When AgZn5 in P-62m is calculated with r2SCAN (remark: metallic, and in good metals electrons carry most of the heat), the Wiedemann–Franz electronic thermal conductivity at 300 K is 120 W/m·K, the K/μ is 1.75, the longitudinal wave speed cL is 4.63 km s⁻¹, the shear-wave speed cs is 2.64 km s⁻¹, the average acoustic velocity is 2.93 km s⁻¹, the ΘD is 358 K and the κ_min is 0.93 W/m·K.